Computed values

Within G0W0@ωB97X-D3(BJ)//ωB97X-D3(BJ), gaseous Sc(tBu)Cl2 (name: (tert-butyl)dichloroscandium) (remark: not checked against measurements) is found to have a binding energy of occupied level 13 counted down from the HOMO, degenerate levels counted once of 23.2 eV, a binding energy of occupied level 14 counted down from the HOMO, degenerate levels counted once of 23.7 eV, a binding energy of occupied level 15 counted down from the HOMO, degenerate levels counted once of 25.6 eV and a binding energy of occupied level 16 counted down from the HOMO, degenerate levels counted once of 39.3 eV.
gaseous Ag(MeCp) (name: (methylcyclopentadienyl)silver) was studied in G0W0@ωB97X-D3(BJ)//ωB97X-D3(BJ) (remark: not checked against measurements), where its binding energy of occupied level 13 counted down from the HOMO, degenerate levels counted once equals 15.8 eV, its binding energy of occupied level 14 counted down from the HOMO, degenerate levels counted once equals 16.6 eV, its binding energy of occupied level 15 counted down from the HOMO, degenerate levels counted once equals 17.2 eV, its binding energy of occupied level 16 counted down from the HOMO, degenerate levels counted once equals 20.4 eV, its binding energy of occupied level 17 counted down from the HOMO, degenerate levels counted once equals 21.3 eV and its binding energy of occupied level 18 counted down from the HOMO, degenerate levels counted once equals 22.9 eV.
Within G0W0@ωB97X-D3(BJ)//ωB97X-D3(BJ), gaseous IrO2I (name: iododioxoiridium) (remark: not checked against measurements) is found to have a binding energy of occupied level 13 counted down from the HOMO, degenerate levels counted once of 29.4 eV and a binding energy of occupied level 14 counted down from the HOMO, degenerate levels counted once of 31.1 eV.
gaseous W(CO)3(PH3) (name: tricarbonyl(phosphine)tungsten) was studied in G0W0@ωB97X-D3(BJ)//ωB97X-D3(BJ) (remark: not checked against measurements), where its binding energy of occupied level 13 counted down from the HOMO, degenerate levels counted once equals 18.2 eV, its binding energy of occupied level 14 counted down from the HOMO, degenerate levels counted once equals 21.9 eV, its binding energy of occupied level 15 counted down from the HOMO, degenerate levels counted once equals 32.9 eV and its binding energy of occupied level 16 counted down from the HOMO, degenerate levels counted once equals 33.6 eV.